At the r2SCAN level, a (101) slab of Zr2Co (space group I4/mcm, No. 140) (outermost layer Zr, subsurface Co) shows an E_surf of 1.86 J m-2.
According to r2SCAN, a (110) slab of PtSbSe (space group P213, No. 198) (outermost layer Se, subsurface Pt2SbSe) has an E_surf of 0.65 J m-2.
At the r2SCAN level, a (10-10) slab of hcp dysprosium (outermost layer Dy, subsurface Dy) shows an E_surf of 1.10 J m-2.
According to r2SCAN, a (010) slab of lanthanum pentaphosphide (LaP5) (space group P21/m, No. 11) (outermost layer P, subsurface half a plane of P, half a plane of P, P and La2P2) has an E_surf of 0.75 J m-2.
At the r2SCAN+rVV10 level, a (100) slab of LaAgSb2 (space group P4/nmm, No. 129) (outermost layer LaAgSb2, subsurface LaAgSb2) shows an E_surf of 1.13 J m-2.
At the r2SCAN level, the (0001) surface of Sr3Mg2Cu2As4 (space group P-3m1) (ending in Mg over As) shows an E_surf of 0.71 J m-2.
According to r2SCAN, a (110) slab of zircon-type thulium orthovanadate (outermost layer 2 O, subsurface TmV) has an E_surf of 0.97 J m-2.
According to r2SCAN, a (172) slab of Sn2IF3 (space group Cmcm, No. 63) (outermost layer Sn0.5I0.5 (out of Sn2IF3), subsurface Sn1.5I0.5F3 (out of Sn2IF3) and Sn2IF3) has an E_surf of 0.14 J m-2.
At the r2SCAN level, the (10-10) surface of LaRhSn (space group P-62m) (ending in La over Rh) shows an E_surf of 1.10 J m-2.
According to r2SCAN, the (011) surface of epsilon-Cu3Sb (space group Pmmn) (ending in Cu over Cu and Cu) has an E_surf of 0.57 J m-2.
According to r2SCAN+rVV10, a (001) slab of yellow thallium monoiodide (outermost layer TlI, subsurface TlI) has an E_surf of 0.27 J m-2.
According to r2SCAN, the (100) surface of BaCrO4 (space group Pnma) (ending in BaO over O) has an E_surf of 0.56 J m-2.
According to r2SCAN, a (100) slab of Sc6Pd5Ge (space group Immm, No. 71) (outermost layer Sc6Pd5Ge, subsurface Sc6Pd5Ge) has an E_surf of 1.23 J m-2.
According to r2SCAN, a (110) slab of CsLiCdP2O7 (space group Pmc21, No. 26) (outermost layer 2 Cs, subsurface O) has an E_surf of 0.47 J m-2.
According to r2SCAN+rVV10, the (010) surface of Sr2ScGaTe5 (space group Cmc21) (ending in half a plane of Te over Te) has an E_surf of 0.46 J m-2.
At the r2SCAN level, a (10-11) slab of Ca4ZnSn2 (space group R-3m, No. 166) (outermost layer Ca, subsurface Sn, Ca and Zn) shows an E_surf of 0.84 J m-2.
According to r2SCAN, a (001) slab of YPS (space group Pnma, No. 62) (outermost layer S, subsurface S and Y) has an E_surf of 0.52 J m-2.
At the r2SCAN level, a (100) slab of L12 ScIr3 (space group Pm-3m, No. 221) (outermost layer half a plane of Ir, subsurface ScIr) shows an E_surf of 2.65 J m-2.
At the r2SCAN level, a (123) slab of Sc5ZrIn6 (space group Immm, No. 71) (outermost layer Sc5ZrIn6, subsurface Sc5ZrIn6) shows an E_surf of 1.12 J m-2.
According to r2SCAN, a (010) slab of AgPSe (space group Pnma, No. 62) (outermost layer AgPSe, subsurface AgPSe) has an E_surf of 0.28 J m-2.
According to r2SCAN, a (100) slab of Mo2RuB2 (space group Pnnm, No. 58) (outermost layer Mo, subsurface RuB2) has an E_surf of 3.24 J m-2.
At the r2SCAN level, a (001) slab of LiSrP3O9 (space group P-1, No. 2) (outermost layer O, subsurface P, O, O and 2 O) shows an E_surf of 0.53 J m-2.
According to r2SCAN+U, a (100) slab of CaCrP2O7 (space group P-1, No. 2) (outermost layer O, subsurface O, O and Ca) has an E_surf of 0.63 J m-2.
According to r2SCAN, a (20-1) slab of Ni5Sb2 (space group C2/m, No. 12) (outermost layer NiSb, subsurface Ni3Sb) has an E_surf of 1.10 J m-2.
At the r2SCAN level, a (001) slab of VCoSi (space group Pnma, No. 62) (outermost layer V, subsurface Si) shows an E_surf of 2.93 J m-2.
According to r2SCAN, the (001) surface of ZnBeSe2 (space group P-4m2) (ending in half a plane of Be over Se) has an E_surf of 0.70 J m-2.
According to r2SCAN, a (112) slab of scheelite-type CaZnF4 (outermost layer F, subsurface 2 F) has an E_surf of 0.62 J m-2.
According to r2SCAN, a (101) slab of Cs3MgH5 (space group I4/mcm, No. 140) (outermost layer half a plane of H, subsurface H and Cs) has an E_surf of 0.23 J m-2.
According to r2SCAN, a (001) slab of Hf2Hg (space group I4/mmm, No. 139) (outermost layer half a plane of Hg, subsurface Hf) has an E_surf of 1.57 J m-2.
At the r2SCAN level, a (010) slab of ScTa4B6 (space group Cmmm, No. 65) (outermost layer B, subsurface Ta, Ta, B and B) shows an E_surf of 3.29 J m-2.
According to r2SCAN, a (10-11) slab of FeRh4Si2 (space group R-3m, No. 166) (outermost layer Rh, subsurface Si, Rh and Fe) has an E_surf of 2.14 J m-2.
According to r2SCAN, a (010) slab of alpha-vanadium hemicarbide (outermost layer V2C, subsurface V2C) has an E_surf of 3.58 J m-2.